crystal	symmetry	system	method	remark	result
β-Si₃N₄(0001) slab terminated by 6.0 NH₂ and 6.0 NH per square nanometer of surface	-	surface N atom (bonded to H and Si, and to Si of the adsorbate; 0.1 Å below the adsorbate-free surface's top heavy atom) beside the adsorbed product of the step N-H* + N-SiHCl2* → (N)2SiHCl* + HCl (earlier: SiHCl3 binds at N-H and loses Cl as HCl), areal coverage of 0.67 per square nanometer	PBEsol ΔSCF on r2SCAN+rVV10 geometries	its lab check passed, but had no case like this; the product may have lower forms	N 1s binding energy (referenced to the vacuum level of the adsorbate-free surface, calibrated to one measured line) 401.36 eV; N 1s BE shift from the substrate signal 0.80 eV
SiOCN glass (H atomic fraction 11%, model stoichiometry Si₄₀O₄₀N₁₈C₁₀H₁₄)	-	one triplet O2 molecule, at one cell's bottleneck, in a ring of 8 Si, 1 C, 2 N and 5 O atoms, centred 2.12 Å from the nearest atom of the undisturbed glass, closest contact O to H 2.27 Å	PBE0-D3(BJ) on r2SCAN+rVV10 geometries	not checked against measurements; the glass is a bond-switching model; the search can miss sites where the gas takes an electron or reacts	permeation activation energy EP (maximum along the most favorable pathway through the glass, measured from the free gas) 0.22 eV; migration energy Em (deepest site to the peak of the lowest-barrier path across the glass) 0.45 eV
an adlayer of OH on Cu(111)	-	0.9 nm² cell	RPBE//rev-vdW-DF2	-	E_form per adsorbate (mean, 1.1 nm⁻², reference states H₂O(g), H₂(g)) 0.44 eV; E_form per adsorbate (mean, 4.4 nm⁻², reference states H₂O(g), H₂(g)) 0.47 eV; E_form per adsorbate (mean, 6.7 nm⁻², reference states H₂O(g), H₂(g)) 0.47 eV; E_form per adsorbate (mean, 8.9 nm⁻², reference states H₂O(g), H₂(g)) 0.50 eV; E_form per adsorbate (mean, 13.3 nm⁻², reference states H₂O(g), H₂(g)) 0.80 eV; E_form per adsorbate (mean, 14.4 nm⁻², reference states H₂O(g), H₂(g)) 0.93 eV
polar o-Hf₀.₅Zr₀.₅O₂ with 12.5% of the cations replaced by Al and 3.12% of the O sites left vacant as compensation	-	(001) film, biaxial strain ε = 0%, one quasi-random cation arrangement in a Hf₁₄Zr₁₄Al₄O₆₂ cell	DFT-PBEsol	not checked against measurements; the polar phase is strongly distorted; a more distorted form of the stress-free polar phase is lower	one third of the trace of the optical dielectric tensor 5.10
orthorhombic LaNi₅P₃	#63	r²SCAN meta-GGA geometry, axes labelled b, c, a from longest to shortest	PBEsol + Boltzmann transport with a constant mean free path	not checked against measurements	transverse Lorentz-force magnetoresistance Δρ/ρ (mean over three axes, B × MFP = 100 T nm) 2.5 %; transverse Lorentz-force magnetoresistance Δρ/ρ (mean over three axes, B × MFP = 1000 T nm) 46 %; longitudinal orbital magnetoresistance Δρ/ρ at Bℓ = 100 T nm, averaged over three axes 0.96 %; longitudinal orbital magnetoresistance Δρ/ρ at Bℓ = 1000 T nm, averaged over three axes 14 %
the second transition state in the aqueous cleavage of the Mo-O bond of MoO2(OH)-OMoO2OH (a cluster model of MoO3) by F⁻	-	3 further explicit waters, etchant at 1 mol/L, a path on which the metal first binds the new group; at this point: Mo-O breaks	B3LYP-D4/C-PCM	the vibrations don't confirm a saddle	distance between the central Mo and the leaving O 3.444 Å
amorphous oxide with a metal composition of In:Ga:Zn = 2:3:1	-	Ga atom (neighbours O at 1.83, 1.86 and 1.89 Å; H at 1.62 Å; nearest metal Ga at 2.81 Å; 1.62 Å from the defect) at an O vacancy holding one H (charge -1; as H on metal; the missing O was bonded to 2 In, 1 Ga and 1 Zn; nearest metals In at 1.5 Å, In at 1.8 Å, In at 2.6 Å, In at 2.8 Å and Ga at 3.4 Å)	DFT (r2SCAN)	not checked against measurements; a learned potential made the glass; metals trap two of the electrons, and in HSE06 such forms are almost never as stable as charge +1; without the cell's charged background, about 0.2 eV higher per unit of positive charge; with the core hole its sign may differ	initial-state ΔBE(Ga 1s) vs. the Ga mean in the defect-free film 0.07 eV; initial-state Ga 1s core-level shift (CLS) from the same atom's binding energy in the pristine structure 0.24 eV
pair of neutral Ni and W atoms in vacuum	-	unrestricted formalism, lowest electronic state obtained	scalar-relativistic r2SCAN	-	total spin squared ⟨S²⟩ at an interatomic distance of 0.8 Å 6.02; total spin squared ⟨S²⟩ at an interatomic distance of 0.9 Å 6.02; total spin squared ⟨S²⟩ at an interatomic distance of 1 Å 6.03; total spin squared ⟨S²⟩ at an interatomic distance of 1.1 Å 6.06; total spin squared ⟨S²⟩ at an interatomic distance of 1.2 Å 6.08; total spin squared ⟨S²⟩ at an interatomic distance of 1.3 Å 6.06
pristine monoclinic ZrO₂(1̄11) slab after swapping 5.3 O atoms per nm² for 2 Br atoms each	-	reaction O(surface) + Br2(g) → 2 Br(surface) + 1/2 O2(g), 1.33 nm² surface cell	rev-vdW-DF2//r2SCAN+rVV10	not checked against measurements; a rebuilt layer, which a real surface needn't reach	mean ΔE_rxn from zero up to this coverage 0.70 eV
interstitial oxygen at the asymmetric 48.9° Σ51 boundary (1 4̄ 0)/(1̄0 2̄ 7) in body-centred cubic molybdenum	-	position 76 in the MLIP stability order of 121 sites (most stable = 1), coverage of 0.81 solute atoms per nm²	RPBE	not checked against measurements; the solute changed the boundary's structure	impurity segregation energy from the most stable site in the molybdenum bulk (negative if the impurity is bound) -1.47 eV
cubic diamond (C)	-	interstitial vanadium diffusion, path: the lowest for long-range travel, charge 0	DFT (r2SCAN)	a rival form or path lies close; a doubtful electronic state; this method missed its lab check	diffusion barrier at -1.5% volume change under isotropic (hydrostatic) strain 2.132 eV; diffusion barrier at +1.5% volume change under isotropic (hydrostatic) strain 2.088 eV; Em at -2% biaxial (001) in-plane strain, most favourable orientation 2.069 eV; Em at +2% biaxial (001) in-plane strain, most favourable orientation 2.003 eV; diffusion barrier for the most favourable orientation under uniaxial [110] loading, strain -1% 2.198 eV; diffusion barrier for the most favourable orientation under uniaxial [110] loading, strain +1% 2.251 eV
Si	-	Sb_Si-Zn_Si, charge 0, spin 1/2, about Cs symmetry, nucleus: Si with 1 Zn at 2.32 Å and 3 Si at 2.33 to 2.34 Å, 4.01 Å from the atom with the most spin	PBEsol on HSE06 geometries	probably depends on the cell's size	atomic spin population (Voronoi partitioning) 0.009 electrons
P21/c Hf₀.₅Zr₀.₅O₂ with 3.12% of the cations replaced by Sr, charge-balanced by O vacancies at 1.56% site concentration	-	stress-free, Zr₁₆Hf₁₅SrO₆₃ SQS supercell, one configuration	DFT (LDA)	not checked against measurements	smallest pseudocubic lattice constant 5.079 Å; intermediate pseudocubic lattice parameter 5.174 Å; max(apc, bpc, cpc) 5.241 Å
amorphous In-Ga-Zn oxide (In:Ga:Zn = 4:1:1)	-	O vacancy holding one H (charge 0; as H on metal; the missing O was bonded to 3 In and 1 Zn; nearest metals In at 1.9 Å, Ga at 1.9 Å, In at 2.5 Å, In at 3.0 Å and Zn at 3.0 Å)	HSE06 on r2SCAN geometries	not checked against measurements; a learned potential made the glass; the structure isn't a minimum in HSE06; it may ionize in a larger cell; this form is never the stable one in HSE06	standard deviation of the complete electron paramagnetic resonance line shape from hyperfine coupling to indium, gallium and hydrogen nuclei 143.1 mT; standard deviation of the full EPR spectrum due to In, Ga and H hyperfine splittings excluding the largest-contributing nucleus 45.6 mT; spin delocalization (participation ratio, fraction of the ~170-atom cell) 0.049
zinc blende Al₀.₇₅Sc₀.₂₅N doped with 16.7% Gd on the cation sites	-	stress-free, Al₂₈Sc₁₂Gd₈N₄₈ SQS supercell, one configuration	r2SCAN+rVV10	-	cell volume per cation 24.99 Å^3
dissociation of adsorbed Mo(NH₂)Br₄ into adsorbed Mo(NH)Br₄ and H on Mo/N-terminated β-Mo₂N(001)	-	-	harmonic transition-state theory on rev-vdW-DF2	this method missed its lab check on barriers	log10 of the forward rate constant in s⁻¹ at 200 °C 1.4; log10 of the forward rate constant in s⁻¹ at 300 °C 3.5; log10 of the forward rate constant in s⁻¹ at 400 °C 4.9; common logarithm of the rate constant of the back reaction in s⁻¹ per site, at 300 °C and unit coverages 1.5
monoclinic HfO2	P21/c	N on O's site, on the O site with 3 Hf neighbours at a mean 2.08 Å, net spin 1 μB at charge +2 and 0 μB at charge +1, in a metastable form at charge +1	hybrid DFT (HSE06)	it has rearranged away from the named sites; one charge is never the lowest (negative U); the host also self-traps holes; from an extrapolated curve; such barriers missed their lab check, and real ones can be far lower	classical hole-capture energy barrier from the crossing of the configuration-coordinate curves, initial charge +1 0.02 eV
amorphous In-Ga-O with In:Ga = 3:1	-	O atom (neighbours Ga at 1.78 Å (which has 4 O), In at 2.06 Å (6 O), In at 2.08 Å (5 O)), non-defective cell, melt-quench realization 4, spectrum broadened by 1 eV, photon energies calibrated using the experimental ZnO peak	r2SCAN with a full core hole	such values missed their lab check; a learned potential made the glass	E_onset (O K-edge, σ = 0.25 Mb) 532.18 eV; O K-edge XAS centroid (528–548 eV) 538.87 eV; O K-edge XANES peak energy (peak 1 of 3) 533.9 eV; energy of the 2nd of 3 maxima in the oxygen K-edge X-ray absorption spectrum 539.9 eV; energy position of peak 3 of 3 in the O K-edge absorption spectrum 544.0 eV
amorphous In-Ga-Zn oxide (In:Ga:Zn = 4:2:3)	-	In atom (bonded to 6 O; 3.73 Å from the defect) at an O vacancy holding two H (charge +2; as one H on metal and a hydroxyl; the missing O was bonded to 2 In and 2 Ga; nearest metals Ga at 1.8 Å, Ga at 2.2 Å, In at 2.4 Å, In at 2.5 Å and Zn at 3.5 Å)	DFT (r2SCAN)	such values missed their lab check, which had only other elements; a learned potential made the glass	quadrupole coupling constant C_Q of ¹¹⁵In -111 MHz; quadrupolar asymmetry 0.68
gas-phase reaction MoO2I → MoOI + O	-	-	a collision-limit estimate on ωB97M(2)//PBE0-D3(BJ) with Lindemann falloff	not checked against measurements	common logarithm of an upper bound to k in s⁻¹ at 300 °C, N₂ bath gas at 100 Pa -42.6
Ru(C₂H₅)* + O* → Ru(C₂H₄)* + OH* step on the (101̄1) surface of Ru	-	-	harmonic transition-state theory on RPBE//rev-vdW-DF2	-	log10 of the forward rate constant in site⁻¹ s⁻¹ at 200 °C and unit coverages 0.2; log10 of the forward rate constant in site⁻¹ s⁻¹ at 300 °C and unit coverages 2.3; log10 of the forward rate constant in site⁻¹ s⁻¹ at 400 °C and unit coverages 3.7; common logarithm of the rate constant of the back reaction in s⁻¹ per site, at 300 °C and unit coverages 7.0
cubic Al	#225	substitutional Zr on the Al site at the (111) intrinsic stacking fault, with respect to the same site in the bulk	RPBE on rescaled r2SCAN geometries (VASP)	not checked against measurements; the reference site may not be converged	E_seg (hexagonal stacking, 1.2 Å from the fault midplane) -0.163 eV; segregation energy in a cubic-stacked layer 3.5 Å from the fault centre -0.064 eV
α-Al₂O₃	-	Mg_Al-Hᵢ, charge +1, spin 1/2, about C1 symmetry, nucleus: Al with 6 O at 1.84 to 2.05 Å, 1.99 Å from the atom with the most spin	DD-PBE0 on HSE06 geometries	this charge is never the stable one; the sign means little, as η is near 1	quadrupole coupling constant CQ(²⁷Al) -5.94 MHz
hexagonal Ti₅CuSb₃	#193	crystal structure from r2SCAN	r2SCAN + Boltzmann transport with a constant mean free path	not checked against measurements	transverse Lorentz-force magnetoresistance Δρ/ρ (mean over three axes, B × MFP = 100 T nm) 3.1 %; transverse Lorentz-force magnetoresistance Δρ/ρ (mean over three axes, B × MFP = 1000 T nm) 63 %; longitudinal orbital magnetoresistance Δρ/ρ at Bℓ = 100 T nm, averaged over three axes 1.3 %; longitudinal orbital magnetoresistance Δρ/ρ at Bℓ = 1000 T nm, averaged over three axes 21 %
gas-phase reaction between MoF₆ and CH₃ yielding MoF₅ and CH₃F by abstraction	-	-	transition-state theory with Eckart tunneling on PW6B95-D3(BJ)//ωB97X-D3(BJ)	not checked against measurements	log₁₀[k∞(100 °C)/(cm³ molec⁻¹ s⁻¹)] -11.4; log₁₀[k∞(200 °C)/(cm³ molec⁻¹ s⁻¹)] -11.4; log₁₀[k∞(300 °C)/(cm³ molec⁻¹ s⁻¹)] -11.4; log₁₀[k∞(400 °C)/(cm³ molec⁻¹ s⁻¹)] -11.3
Ruddlesden-Popper form of Sr₂TiO₄	-	epitaxial (001) film at +1% misfit strain, I4/mmm symmetry, axes referred to the undistorted Ruddlesden-Popper cell, a ≤ b	DFT (LDA)	not checked against measurements	lattice parameter along the a axis 3.873 Å; length of lattice vector b 3.873 Å; c-axis lattice constant 12.299 Å; volume per f.u. 92.23 Å^3; average M–X–M angle between connected octahedra 180.0 degrees
amorphous SiO₂ with 4.1 OH per 100 Å² of surface	-	bis(acetylacetonato)dicarbonylruthenium adsorbed, 1.45 nm² supercell	HSE06-D3(BJ)//r2SCAN+rVV10	not checked against measurements; one patch of a glass that a learned potential made; the slab has a lower form	molecular E_ads, negative for exothermic adsorption -1.38 eV
gas-phase ion-pair formation e⁻ + SiF4(PMe3) → SiF4⁻ + PMe3⁺ + e⁻	-	-	B2GP-PLYP-D3(BJ)//ωB97X-D3(BJ)	not checked against measurements	thermochemical threshold at 0 K 8.28 eV
gaseous WCp⁻	-	triplet, anion of: (cyclopentadienyl)tungsten	r2SCAN-D4//ωB97X-D3(BJ)	the singlet is spin-contaminated, so the true gap is probably about twice this; a ground state's spin is unsure	Eel(S = 0) − Eel(S = 1) 0.18 eV
bare W(110) substrate	-	ordered monolayer of the thiol C10H5F17S (R-SH → RS* + ½ H2, R = 1H,1H,2H,2H-perfluorodecyl), 1-molecule cell, 2.36 molecules/nm²	r2SCAN+rVV10 on rev-vdW-DF2 geometries	this kind of calculation missed its lab check; such changes were mostly too negative	work function shift ΔΦ on coating -0.36 eV
[Co(C₄H₄O₆)(H₂O)₄]⁺(aq)	-	octahedral, singlet, ligand bound by 1 alcohol O and 1 carboxyl O, protonated at alcohol O and carboxyl O; ligand, in any protonation state: L-tartrate	B3LYP-D4/C-PCM with 12 explicit outer waters	-	mean bond length from Co to the ligand's alcohol O 1.861 Å; dav(Co–O_carboxyl) 1.869 Å; mean cobalt–oxygen distance for inner-sphere water ligands 1.948 Å; no. of H-bonds donated to outer H₂O 8; H-bond count with outer waters (solute as acceptor) 5
amorphous InGaZnO4	-	In atom (bonded to 6 O; 3.68 Å from the defect) at interstitial H (charge -1; as a hydroxyl; nearest metals Zn at 2.4 Å, Zn at 2.5 Å, Ga at 2.5 Å, Ga at 2.5 Å and In at 2.8 Å)	DFT (r2SCAN)	such values missed their lab check, which had only other elements; a learned potential made the glass; metals trap two of the electrons, and in HSE06 such forms are almost never as stable as charge +1	quadrupole coupling constant C_Q of ¹¹⁵In -86 MHz; quadrupolar asymmetry 0.55